Calculations on a loss peak (mostly the Si-H stretch of SiH bonded to three Si) in the infrared difference spectrum (after less before, reacting groups only, field normal to the surface, 20 cm-1 line width) of the step SiH2Cl* → SiH* + HCl(g) (at two bonded surface atoms (Ge-SiH2Cl and Ge-H)) on otherwise H-terminated Si(110) (slab model with a cell area of 1.3 nm²) with r2SCAN+rVV10 (remark: not checked against measurements; this method's intensities are noisy on Si and Ge, and weak ones by twofold or more; the product may have lower forms) yield an infrared intensity lost (per cell, as that of one line of the same height) of 8.0 km/mol.
With r2SCAN+rVV10, we obtain for a loss peak (mostly the symmetric C-H stretch of CH3 bonded to N) in the infrared difference spectrum (after less before, reacting groups only, field normal to the surface, 20 cm-1 line width) of the step O-H* + O-Hf(C5H5)(NMe2)2* → (O)2Hf(C5H5)(NMe2)* + HNMe2 (earlier: HfCp(NMe2)3 binds at O-H and loses NMe2 as HNMe2) on a-SiO2 (4.1 OH/nm²) (slab model with a cell area of 1.5 nm²) (remark: not checked against measurements; one small patch, and a learned potential made the glass; the product may have lower forms) an infrared intensity lost (per cell, as that of one line of the same height) of 140 km/mol.
Calculations on a loss peak (mostly the antisymmetric N-H stretch of weakly hydrogen-bonded NH2 bonded to Hf and Si) in the infrared difference spectrum (after less before, reacting groups only, field normal to the surface, 20 cm-1 line width) of the step N-HfCl3* + NH3 → N-HfCl2(NH2)* + HCl (earlier: HfCl4 binds at N-H and loses Cl as HCl) on β-Si3N4(0001) (NH2: 6.0 nm⁻², NH: 6.0 nm⁻²) (slab model with a cell area of 1.5 nm²) with r2SCAN+rVV10 (remark: not checked against measurements; the product may have lower forms) yield an infrared intensity lost (per cell, as that of one line of the same height) of 12 km/mol.